{"compound": "monoclinic Co3Ge4(10-1) surface", "space_group": "C2/m, No. 12", "method": "r²SCAN", "surface energy [J/m2]": 1.43}
{"compound": "tetragonal NaNi4Zn8(100) surface", "space_group": "I4/mmm, No. 139", "system": "without spin polarization", "method": "r²SCAN", "surface energy [J/m2]": 1.23}
{"compound": "VMo", "space_group": "Cmmm", "system": "(112) surface", "method": "r²SCAN", "surface energy [J/m2]": 3.13}
{"compound": "orthorhombic Ag2GeHgS2Te2(112) surface", "space_group": "Fmm2, No. 42", "method": "r²SCAN+rVV10", "surface energy [J/m2]": 0.38}